Q: What does scalar-relativistic LDA give for a free pair of neutral technetium and rhodium atoms (lowest electronic state found, relative to the separated-atom limit) (remark: not checked against measurements)?
A: The interaction energy ΔE_int at 1.3 Å is 34.78 eV, the interaction energy ΔE_int at 1.4 Å is 17.78 eV, the interaction energy ΔE_int at 1.5 Å is 7.555 eV, the interaction energy ΔE_int at 1.6 Å is 1.568 eV, the interaction energy ΔE_int at 1.8 Å is -3.513 eV and the interaction energy ΔE_int at 2 Å is -5.068 eV.